Computed values

| Crystal | Symmetry | Theory | G [GPa] | Young's modulus [GPa] |
|---|---|---|---|---|
| Pd$_{13}$Ir$_{3}$Sb$_{16}$ | P2/m | r2SCAN | 34 | 94 |
| MoCu$_{2}$O$_{4}$ | C2/c | r²SCAN+U | 28 | 74 |
| Lu$_{2}$Ge$_{2}$O$_{7}$ | C2/m | r2SCAN | 56 | 148 |
| Ta$_{2}$Ir$_{2}$Sr$_{3}$KO$_{12}$ | Pn$\bar{3}$ | r2SCAN | 91 | 237 |